[PBEsol] Nb_4 cluster on the clean TiN(100) surface, unreacted on the surface (remark: the same calculation in r2SCAN+rVV10 missed its lab check; a much lower form may have been missed): energy of the heaped or upright form less the flat-lying form = 4.16 eV